According to BEEF-vdW on rev-vdW-DF2 geometries, an ordered monolayer of the carboxylic acid C12H24O3 (R-COOH → RCOO* + H*, R = 11-hydroxyundecyl, H* on a surface anion) on clean monoclinic HfO$_2$($\bar{1}$11) (remark: not checked against measurements; a small difference, which magnifies errors) has a differential reaction energy per molecule from 2.29 to 4.58 molecules/nm² (negative = favorable) of -1.7 eV. At the GGA-PBEsol level, the band of the scissor of NH2 bonded to Si (the lower in wavenumber of 2 such; 4 modes per cell) on (101) surface of α-cristobalite SiO$_2$ with 4.9 NH$_2$ groups per nm² (in-plane cell area of 1.6 nm²) (remark: not checked against measurements; one of several forms of this termination) shows an out-of-plane IR intensity per cell of 79 km/mol. At the LC-ωPBE-D3(BJ)/SMD//B3LYP-D4 level, the aqueous cleavage of the Si-F bond of Si(OH)F2-F by water (helped by HF) (3 further explicit waters, etchant at 1 mol/L, associative path) (remark: this method missed its lab check; the change with temperature is unreliable) shows a log₁₀(k$_{TST}$/s⁻¹) per bond (80 °C, [etchant] = 1 M) of 3.5. According to DD-PBE0, the F_O defect in a-In-Ga-O (In/Ga = 1/2) (average over sites) (remark: a learned potential made the glass; not checked against measurements) has a ΔE$_{rxn}$ of O vacancy filling (½F$_2$ reference, charge 0 → +1, E$_F$ = E$_C$, negative when favored) of -3.83 eV and a ΔE$_{rxn}$ of O vacancy filling (½F$_2$ reference, charge +2 → +1, E$_F$ = E$_C$, negative when favored) of -5.07 eV. According to HISS, Ga-site Mo (MoGa) in hexagonal gallium(III) nitride (total magnetic moment 0 μB for q = +3 and 1 μB for q = +2) (remark: from an extrapolated curve; such barriers missed their lab check, and real ones can be far lower) has a classical thermal barrier for electron capture from the 1D configuration-coordinate model, starting charge state +3 of 2.03 eV. According to rev-vdW-DF2 on r2SCAN+rVV10 geometries, one nickel atom on free-standing monolayer 1H-MoS$_2$ with one molybdenum vacancy (remark: the same calculation in r2SCAN+rVV10 missed its lab check) has an E$_{bind}$ at the most favourable binding site, free-atom reference, positive when bound of 7.44 eV, an energy at the top of the pass-through barrier, relative to the atom far from the sheet of -7.31 eV, a relative energy of the deepest site (zero: adatom on pristine sheet) of -4.01 eV and an energy of the penetration transition state referenced to the adatom on the pristine sheet of -3.89 eV. According to ωB97M-V/C-PCM//B3LYP-D4, Si–Ge bond cleavage in SiH$_2$F-GeH$_3$ (a cluster model of SiGe) by HF$_2$⁻ in aqueous solution (associative attack at 1 molar etchant, with 3 more water molecules included explicitly) (remark: this method missed its lab check; the change with temperature is unreliable; ωB97M-V's barriers for Ge and SiGe are far above those from measured etch rates) has a log₁₀(k$_{TST}$/s⁻¹) per bond (80 °C, [etchant] = 1 M) of 5.2. At the r2SCAN meta-GGA level, an O atom (bonded to 4 In; 3.51 Å from the defect) at interstitial H (charge -1; as a hydroxyl; nearest metals Ga at 2.4 Å, In at 2.4 Å, In at 2.7 Å, Ga at 2.9 Å and In at 2.9 Å) in amorphous indium gallium zinc oxide with an atomic ratio of In:Ga:Zn = 5:1:3 (remark: such values missed their lab check; a learned potential made the glass; the structure isn't a minimum in HSE06; metals trap two of the electrons, and in HSE06 such forms are almost never as stable as charge +1; includes a lasting rearrangement of the glass) shows a C_Q (e²qQ/h) of ¹⁷O of 2.67 MHz and an asymmetry parameter of the nuclear quadrupole interaction of 0.51.